DFT results

With HSE06 + SOC, we obtain for Zn0.1875Cd0.8125S0.625Se0.375/Hg0.3125Zn0.6875S0.6875Se0.3125 on GaAs(110) a conduction band discontinuity ΔE$_c$ (positive if higher in Hg$_{0.3125}$Zn$_{0.6875}$S$_{0.6875}$Se$_{0.3125}$) of -0.0674 eV, a valence band discontinuity ΔE$_v$ (positive if higher in Zn$_{0.1875}$Cd$_{0.8125}$S$_{0.625}$Se$_{0.375}$) of 0.00187 eV, a calculated band gap of Zn$_{0.1875}$Cd$_{0.8125}$S$_{0.625}$Se$_{0.375}$ of 1.83 eV and a calculated band gap of Hg$_{0.3125}$Zn$_{0.6875}$S$_{0.6875}$Se$_{0.3125}$ of 1.77 eV.
Calculations on the gallium phosphide/germanium interface, (110) orientation, at the in-plane lattice constant of GaAs$_{0.5}$P$_{0.5}$ with HSE06 + SOC (remark: this method failed a lab check: barrier for electrons) yield a conduction band discontinuity ΔE$_c$ (positive if higher in Ge) of -0.412 eV. Experiment gives the interface of Ge with GaP a conduction band offset of 0.77 eV (in size, (110) face, amorphous Ge on GaP(110), photoemission).
With HSE06 + SOC, we obtain for Al0.4375Ga0.5625As0.75Sb0.25/AlAs0.75Sb0.25 on InP(001) a conduction band discontinuity ΔE$_c$ (positive if higher in AlAs$_{0.75}$Sb$_{0.25}$) of -0.0502 eV, a valence band discontinuity ΔE$_v$ (positive if higher in Al$_{0.4375}$Ga$_{0.5625}$As$_{0.75}$Sb$_{0.25}$) of 0.290 eV, a calculated band gap of Al$_{0.4375}$Ga$_{0.5625}$As$_{0.75}$Sb$_{0.25}$ of 1.26 eV and a calculated band gap of AlAs$_{0.75}$Sb$_{0.25}$ of 1.50 eV.
Calculations on In0.125Ga0.875As/GaAs0.875Sb0.125 on GaAs(001) with HSE06 + SOC yield a conduction band discontinuity ΔE$_c$ (positive if higher in GaAs$_{0.875}$Sb$_{0.125}$) of 0.115 eV, a valence band discontinuity ΔE$_v$ (positive if higher in In$_{0.125}$Ga$_{0.875}$As) of -0.148 eV, a calculated band gap of In$_{0.125}$Ga$_{0.875}$As of 1.09 eV and a calculated band gap of GaAs$_{0.875}$Sb$_{0.125}$ of 1.06 eV.
Calculations on the GaP$_{0.125}$As$_{0.875}$/gallium arsenide interface, (001) orientation, at the in-plane lattice constant of GaAs with HSE06 + SOC yield a conduction band discontinuity ΔE$_c$ (positive if higher in GaAs) of -0.0641 eV, a valence band discontinuity ΔE$_v$ (positive if higher in GaP0.125As0.875) of -0.0335 eV, a calculated band gap of GaP0.125As0.875 of 1.40 eV and a calculated band gap of GaAs of 1.30 eV.
Calculations on the GaSb$_{0.5}$As$_{0.5}$/GaSb$_{0.1875}$As$_{0.8125}$ interface, (001) orientation, at the in-plane lattice constant of GaAs$_{0.75}$Sb$_{0.25}$ with HSE06 + SOC yield a conduction band discontinuity ΔE$_c$ (positive if higher in GaSb0.1875As0.8125) of -0.235 eV, a valence band discontinuity ΔE$_v$ (positive if higher in GaSb0.5As0.5) of 0.289 eV, a calculated band gap of GaSb0.5As0.5 of 0.820 eV and a calculated band gap of GaSb0.1875As0.8125 of 0.874 eV.
Calculations on the β-Ga$_{1.5}$In$_{0.5}$O$_3$/β-Ga$_{1.5}$Al$_{0.5}$O$_3$ interface, (001) orientation, at the in-plane lattice constant of β-Al$_{0.25}$In$_{0.25}$Ga$_{1.5}$O$_3$ with a dielectric-dependent hybrid + SOC yield a conduction band discontinuity ΔE$_c$ (positive if higher in β-Ga1.5Al0.5O3) of 0.622 eV, a calculated band gap of β-Ga1.5In0.5O3 of 4.58 eV and a calculated band gap of β-Ga1.5Al0.5O3 of 5.20 eV.
With HSE06 + SOC, we obtain for the Ga0.8125Al0.1875N/In0.125Al0.375Ga0.5N interface, (10$\bar{1}$0) orientation, at the in-plane lattice constant of Ga0.8125Al0.1875N a conduction band discontinuity ΔE$_c$ (positive if higher in In$_{0.125}$Al$_{0.375}$Ga$_{0.5}$N) of -0.155 eV, a calculated band gap of Ga0.8125Al0.1875N of 3.62 eV and a calculated band gap of In$_{0.125}$Al$_{0.375}$Ga$_{0.5}$N of 3.36 eV.
Calculations on the Hg$_{0.3125}$Zn$_{0.25}$Mg$_{0.4375}$Se/Cd$_{0.375}$Hg$_{0.625}$S interface, (001) orientation, at the in-plane lattice constant of InP with HSE06 + SOC yield a conduction band discontinuity ΔE$_c$ (positive if higher in Cd0.375Hg0.625S) of -0.818 eV, a valence band discontinuity ΔE$_v$ (positive if higher in Hg$_{0.3125}$Zn$_{0.25}$Mg$_{0.4375}$Se) of 0.0511 eV, a calculated band gap of Hg$_{0.3125}$Zn$_{0.25}$Mg$_{0.4375}$Se of 1.69 eV and a calculated band gap of Cd0.375Hg0.625S of 0.926 eV.
Calculations on the Ga$_{0.6875}$In$_{0.3125}$Sb/Al$_{0.625}$In$_{0.375}$Sb interface, (001) orientation, at the in-plane lattice constant of In$_{0.25}$Al$_{0.75}$Sb with HSE06 + SOC yield a conduction band discontinuity ΔE$_c$ (positive if higher in Al0.625In0.375Sb) of 0.729 eV, a valence band discontinuity ΔE$_v$ (positive if higher in Ga0.6875In0.3125Sb) of 0.264 eV, a calculated band gap of Ga0.6875In0.3125Sb of 0.255 eV and a calculated band gap of Al0.625In0.375Sb of 1.25 eV.
Calculations on ZnS/MgS on Zn0.5Mg0.5S(001) with HSE06 + SOC yield a conduction band discontinuity ΔE$_c$ (positive if higher in MgS) of 0.328 eV, a valence band discontinuity ΔE$_v$ (positive if higher in ZnS) of 1.04 eV, a calculated band gap of ZnS of 3.18 eV and a calculated band gap of MgS of 4.55 eV.
Calculations on the germanium/gallium arsenide interface, (110) orientation, at the in-plane lattice constant of MgS with HSE06 + SOC (remark: this method failed a lab check: barrier for electrons) yield a conduction band discontinuity ΔE$_c$ (positive if higher in GaAs) of 0.0151 eV. In experiments on the interface of GaAs with Ge, the conduction band offset is 0.15 eV (in size, p-Ge on N,P-GaAs, C-V intercept).
With HSE06 + SOC, we obtain for InP0.875Sb0.125/Zn0.3125Mg0.6875Se on InP(110) (remark: this method failed a lab check: barrier for electrons) a conduction band discontinuity ΔE$_c$ (positive if higher in Zn$_{0.3125}$Mg$_{0.6875}$Se) of 0.576 eV.
Calculations on the gallium arsenide/aluminum arsenide interface, (001) orientation, at the in-plane lattice constant of GaAs$_{0.25}$P$_{0.75}$ with HSE06 + SOC yield a conduction band discontinuity ΔE$_c$ (positive if higher in AlAs) of -0.356 eV, a valence band discontinuity ΔE$_v$ (positive if higher in GaAs) of 0.622 eV, a calculated band gap of GaAs of 1.44 eV and a calculated band gap of AlAs of 1.71 eV. When the interface of GaAs with AlAs is measured, the conduction band offset is 0.29 eV (AlAs's edge is the higher, 300 K) and the valence band offset is 0.5 eV (in size, film, approximate value, MBE grown).
Calculations on Al0.875Ga0.125As0.1875P0.6875Sb0.125/Al0.5Ga0.5As0.0625P0.9375 on AlAs0.4375P0.5625(001) with HSE06 + SOC yield a conduction band discontinuity ΔE$_c$ (positive if higher in Al$_{0.5}$Ga$_{0.5}$As$_{0.0625}$P$_{0.9375}$) of 0.0765 eV, a valence band discontinuity ΔE$_v$ (positive if higher in Al$_{0.875}$Ga$_{0.125}$As$_{0.1875}$P$_{0.6875}$Sb$_{0.125}$) of 0.229 eV, a calculated band gap of Al$_{0.875}$Ga$_{0.125}$As$_{0.1875}$P$_{0.6875}$Sb$_{0.125}$ of 1.70 eV and a calculated band gap of Al$_{0.5}$Ga$_{0.5}$As$_{0.0625}$P$_{0.9375}$ of 2.01 eV.
With HSE06 + SOC, we obtain for the Mg0.375Hg0.625Te/cadmium telluride interface, (001) orientation, at the in-plane lattice constant of Mg0.375Hg0.625Te a conduction band discontinuity ΔE$_c$ (positive if higher in CdTe) of 0.399 eV, a valence band discontinuity ΔE$_v$ (positive if higher in Mg0.375Hg0.625Te) of 0.0825 eV, a calculated band gap of Mg0.375Hg0.625Te of 0.784 eV and a calculated band gap of CdTe of 1.26 eV.
Calculations on the aluminum arsenide/Ga$_{0.9375}$In$_{0.0625}$As interface, (001) orientation, at the in-plane lattice constant of GaAs with HSE06 + SOC yield a conduction band discontinuity ΔE$_c$ (positive if higher in Ga0.9375In0.0625As) of -0.168 eV, a valence band discontinuity ΔE$_v$ (positive if higher in AlAs) of -0.612 eV, a calculated band gap of AlAs of 1.97 eV and a calculated band gap of Ga0.9375In0.0625As of 1.19 eV.
With HSE06 + SOC, we obtain for the In$_{0.3125}$Al$_{0.3125}$Ga$_{0.375}$As$_{0.25}$Sb$_{0.75}$/Al$_{0.125}$In$_{0.875}$As interface, (110) orientation, at the in-plane lattice constant of InAs a conduction band discontinuity ΔE$_c$ (positive if higher in Al0.125In0.875As) of -0.800 eV, a valence band discontinuity ΔE$_v$ (positive if higher in In$_{0.3125}$Al$_{0.3125}$Ga$_{0.375}$As$_{0.25}$Sb$_{0.75}$) of 0.486 eV, a calculated band gap of In$_{0.3125}$Al$_{0.3125}$Ga$_{0.375}$As$_{0.25}$Sb$_{0.75}$ of 0.771 eV and a calculated band gap of Al0.125In0.875As of 0.457 eV.
Calculations on the Zn$_{0.5625}$Hg$_{0.4375}$S/Zn$_{0.5}$Cd$_{0.125}$Mg$_{0.375}$S$_{0.75}$Se$_{0.125}$Te$_{0.125}$ interface, (110) orientation, at the in-plane lattice constant of GaAs with HSE06 + SOC yield a conduction band discontinuity ΔE$_c$ (positive if higher in Zn$_{0.5}$Cd$_{0.125}$Mg$_{0.375}$S$_{0.75}$Se$_{0.125}$Te$_{0.125}$) of 0.955 eV, a valence band discontinuity ΔE$_v$ (positive if higher in Zn0.5625Hg0.4375S) of 0.0125 eV, a calculated band gap of Zn0.5625Hg0.4375S of 1.69 eV and a calculated band gap of Zn$_{0.5}$Cd$_{0.125}$Mg$_{0.375}$S$_{0.75}$Se$_{0.125}$Te$_{0.125}$ of 2.66 eV.
Calculations on Zn0.1875Cd0.8125Se/Cd0.5Mg0.5S0.0625Se0.8125Te0.125 on Zn0.125Cd0.875Se(001) with HSE06 + SOC yield a conduction band discontinuity ΔE$_c$ (positive if higher in Cd$_{0.5}$Mg$_{0.5}$S$_{0.0625}$Se$_{0.8125}$Te$_{0.125}$) of 0.523 eV, a valence band discontinuity ΔE$_v$ (positive if higher in Zn$_{0.1875}$Cd$_{0.8125}$Se) of 0.112 eV, a calculated band gap of Zn$_{0.1875}$Cd$_{0.8125}$Se of 1.48 eV and a calculated band gap of Cd$_{0.5}$Mg$_{0.5}$S$_{0.0625}$Se$_{0.8125}$Te$_{0.125}$ of 2.11 eV.
With a dielectric-dependent hybrid + SOC, we obtain for the β-Ga1.25Al0.75O3/β-Ga1.5Al0.5O3 interface, (010) orientation, at the in-plane lattice constant of β-Ga1.25Al0.75O3 a conduction band discontinuity ΔE$_c$ (positive if higher in β-Ga1.5Al0.5O3) of -0.298 eV, a calculated band gap of β-Ga1.25Al0.75O3 of 5.97 eV and a calculated band gap of β-Ga1.5Al0.5O3 of 5.62 eV.
Calculations on the In$_{0.6875}$Al$_{0.125}$Ga$_{0.1875}$As$_{0.1875}$P$_{0.8125}$/In$_{0.4375}$Al$_{0.1875}$Ga$_{0.375}$As$_{0.375}$P$_{0.625}$ interface, (001) orientation, at the in-plane lattice constant of InP with HSE06 + SOC yield a conduction band discontinuity ΔE$_c$ (positive if higher in In$_{0.4375}$Al$_{0.1875}$Ga$_{0.375}$As$_{0.375}$P$_{0.625}$) of 0.0802 eV, a valence band discontinuity ΔE$_v$ (positive if higher in In$_{0.6875}$Al$_{0.125}$Ga$_{0.1875}$As$_{0.1875}$P$_{0.8125}$) of -0.123 eV, a calculated band gap of In$_{0.6875}$Al$_{0.125}$Ga$_{0.1875}$As$_{0.1875}$P$_{0.8125}$ of 1.39 eV and a calculated band gap of In$_{0.4375}$Al$_{0.1875}$Ga$_{0.375}$As$_{0.375}$P$_{0.625}$ of 1.35 eV.
With HSE06 + SOC, we obtain for In0.0625Al0.625Ga0.3125Sb/Al0.4375Ga0.5625Sb on GaSb(001) a conduction band discontinuity ΔE$_c$ (positive if higher in Al$_{0.4375}$Ga$_{0.5625}$Sb) of -0.0970 eV, a valence band discontinuity ΔE$_v$ (positive if higher in In$_{0.0625}$Al$_{0.625}$Ga$_{0.3125}$Sb) of -0.0590 eV, a calculated band gap of In$_{0.0625}$Al$_{0.625}$Ga$_{0.3125}$Sb of 1.28 eV and a calculated band gap of Al$_{0.4375}$Ga$_{0.5625}$Sb of 1.12 eV.
Calculations on Si0.375Ge0.625/Si0.96875Ge0.03125 on Ge(110) with HSE06 + SOC yield a conduction band discontinuity ΔE$_c$ (positive if higher in Si$_{0.96875}$Ge$_{0.03125}$) of -0.383 eV, a valence band discontinuity ΔE$_v$ (positive if higher in Si$_{0.375}$Ge$_{0.625}$) of 0.288 eV, a calculated band gap of Si$_{0.375}$Ge$_{0.625}$ of 0.903 eV and a calculated band gap of Si$_{0.96875}$Ge$_{0.03125}$ of 0.809 eV.
With HSE06 + SOC, we obtain for the Ga0.8125In0.1875Sb/AlSb0.875As0.125 interface, (001) orientation, at the in-plane lattice constant of Ga0.8125In0.1875Sb a conduction band discontinuity ΔE$_c$ (positive if higher in AlSb0.875As0.125) of 0.543 eV, a valence band discontinuity ΔE$_v$ (positive if higher in Ga0.8125In0.1875Sb) of 0.464 eV, a calculated band gap of Ga0.8125In0.1875Sb of 0.372 eV and a calculated band gap of AlSb0.875As0.125 of 1.38 eV.
With HSE06 + SOC, we obtain for the gallium arsenide/aluminum arsenide interface, (001) orientation, at the in-plane lattice constant of In$_{0.1875}$Al$_{0.8125}$As a conduction band discontinuity ΔE$_c$ (positive if higher in AlAs) of 0.205 eV, a valence band discontinuity ΔE$_v$ (positive if higher in GaAs) of 0.600 eV, a calculated band gap of GaAs of 1.07 eV and a calculated band gap of AlAs of 1.87 eV. As measured, the interface of GaAs with AlAs has a conduction band offset of 0.29 eV (AlAs's edge is the higher, 300 K) and a valence band offset of 0.46 eV (in size, photoemission).
With HSE06 + SOC, we obtain for Ge/GaAs0.375P0.625 on Ge(110) (remark: this method failed a lab check: barrier for electrons) a conduction band discontinuity ΔE$_c$ (positive if higher in GaAs$_{0.375}$P$_{0.625}$) of 0.220 eV.
Calculations on the GaSb$_{0.5625}$As$_{0.4375}$/In$_{0.1875}$Al$_{0.0625}$Ga$_{0.75}$As$_{0.5}$Sb$_{0.5}$ interface, (001) orientation, at the in-plane lattice constant of InP with HSE06 + SOC yield a conduction band discontinuity ΔE$_c$ (positive if higher in In$_{0.1875}$Al$_{0.0625}$Ga$_{0.75}$As$_{0.5}$Sb$_{0.5}$) of -0.0666 eV, a valence band discontinuity ΔE$_v$ (positive if higher in GaSb0.5625As0.4375) of 0.0272 eV, a calculated band gap of GaSb0.5625As0.4375 of 0.693 eV and a calculated band gap of In$_{0.1875}$Al$_{0.0625}$Ga$_{0.75}$As$_{0.5}$Sb$_{0.5}$ of 0.653 eV.
Calculations on the LaY$_{0.5}$Al$_{0.5}$O$_3$/strontium zirconate interface, (001) orientation, at the in-plane lattice constant of KTa$_{0.25}$Nb$_{0.75}$O$_3$ with a dielectric-dependent hybrid + SOC (remark: this method failed a lab check: barrier for electrons) yield a conduction band discontinuity ΔE$_c$ (positive if higher in SrZrO$_3$) of -1.26 eV.
With a dielectric-dependent hybrid + SOC, we obtain for the β-Ga$_2$O$_3$/β-Al$_{1.25}$In$_{0.25}$Ga$_{0.5}$O$_3$ interface, (001) orientation, at the in-plane lattice constant of β-Al$_{1.25}$In$_{0.25}$Ga$_{0.5}$O$_3$ a conduction band discontinuity ΔE$_c$ (positive if higher in β-Al$_{1.25}$In$_{0.25}$Ga$_{0.5}$O$_3$) of 0.650 eV, a calculated band gap of β-Ga$_2$O$_3$ of 5.15 eV and a calculated band gap of β-Al$_{1.25}$In$_{0.25}$Ga$_{0.5}$O$_3$ of 6.00 eV.
With HSE06 + SOC, we obtain for the silicon/Ge$_{0.625}$Si$_{0.375}$ interface, (001) orientation, at the in-plane lattice constant of Si$_{0.25}$Ge$_{0.75}$ a conduction band discontinuity ΔE$_c$ (positive if higher in Ge0.625Si0.375) of 0.559 eV, a valence band discontinuity ΔE$_v$ (positive if higher in Si) of -0.318 eV, a calculated band gap of Si of 0.627 eV and a calculated band gap of Ge0.625Si0.375 of 0.869 eV.
Calculations on the gallium antimonide/In$_{0.25}$Ga$_{0.75}$As$_{0.1875}$Sb$_{0.8125}$ interface, (001) orientation, at the in-plane lattice constant of GaSb with HSE06 + SOC yield a conduction band discontinuity ΔE$_c$ (positive if higher in In$_{0.25}$Ga$_{0.75}$As$_{0.1875}$Sb$_{0.8125}$) of -0.294 eV, a valence band discontinuity ΔE$_v$ (positive if higher in GaSb) of 0.0395 eV, a calculated band gap of GaSb of 0.589 eV and a calculated band gap of In$_{0.25}$Ga$_{0.75}$As$_{0.1875}$Sb$_{0.8125}$ of 0.335 eV.